Computed values

1. Cs3Bi3Se5S (space group Cm): r2SCAN+D4 (remark: doubtful: it includes the strain energy of another functional's geometry) energy of mixing from CsBiSe2 and CsBiS2 in the R3m structure 1.645 meV/atom